r2SCAN meta-GGA run on AgSnBi (space group F-43m), Mg substituting for Ag, 1 in 8 finished: N(E) within ~0.4 eV of EF = 0.346 states/eV per atom
optB86b-vdW run on Mg2Pt4AlSi3 (space group P-4m2) finished: N(E) within ~0.4 eV of EF = 0.405 states/eV per atom
r2SCAN meta-GGA run on Ta3MoC2 (space group P3m1), B substituting for C (next to 3 Mo and 3 Ta), 1 in 8 finished: N(E) within ~0.4 eV of EF = 0.309 states/eV per atom
SOGGA run on Ti8C5 (space group R-3m), Pt substituting for Ti (3-fold site), 1 in 16 finished: N(E) within ~0.4 eV of EF = 0.539 states/eV per atom
r2SCAN+D3(BJ) run on Mg8YZn4 (space group C2/m), neutral magnesium vacancy defect (site 2 of 4), 52-atom supercell finished: N(E) within ~0.4 eV of EF = 0.328 states/eV per atom
HSE06 hybrid DFT run on Hf4SiN2 (space group Cmcm), aluminum-for-silicon substitution, substituted fraction x = 1/4 finished: N(E) within ~0.4 eV of EF = 0.313 states/eV per atom
HSE06+D3(BJ) run on TaMoS2Se2 (space group P2/m) finished: N(E) within ~0.4 eV of EF = 0.327 states/eV per atom
GGA-PBEsol run on ScPt5P (space group P4/mmm), neutral P vacancy, 28-atom cell finished: N(E) within ~0.4 eV of EF = 0.484 states/eV per atom
HSE06 hybrid DFT run on C14 TaV2, neutral tantalum vacancy defect, 36-atom supercell finished: N(E) within ~0.4 eV of EF = 0.771 states/eV per atom
HISS run on Zr2PbC (space group P63/mmc), neutral carbon vacancy defect, 32-atom supercell finished: N(E) within ~0.4 eV of EF = 0.409 states/eV per atom
GGA-PBEsol run on TaNi3Pd3Al (space group Fmm2) finished: N(E) within ~0.4 eV of EF = 0.289 states/eV per atom, enthalpy of mixing ΔH_mix from the P4/mmm end members TaPd6Al and TaNi6Al = 46.29 meV/atom
r2SCAN meta-GGA run on Y5Sc3 (space group P4mm), neutral scandium self-interstitial, 32-atom supercell finished: N(E) within ~0.4 eV of EF = 1.589 states/eV per atom
GGA-PBEsol run on Sc4Pt2PdCu (space group R-3m), silver-for-platinum substitution, substituted fraction x = 1/8 finished: N(E) within ~0.4 eV of EF = 0.689 states/eV per atom
DFT-LDA run on Ag9Al2Sn (space group P4/mmm) finished: N(E) within ~0.4 eV of EF = 0.293 states/eV per atom
GGA-PBEsol run on Pt10LiPdAg4 (space group Cmmm) (remark: doubtful: it relaxed to a cell whose proportions differ from the given one's by over 8%) finished: N(E) within ~0.4 eV of EF = 0.852 states/eV per atom, enthalpy of mixing ΔH_mix from the I4/mmm end members Pt5PdAg2 and Pt5LiAg2 = -4.958 meV/atom
r2SCAN+SOC run on Y8CSe3S4 (space group R-3m) finished: N(E) within ~0.4 eV of EF = 0.335 states/eV per atom